First-principles data

## Ag3 In3 Zr2 (Pmmm)
r2SCAN results
bulk elastic modulus: 97 GPa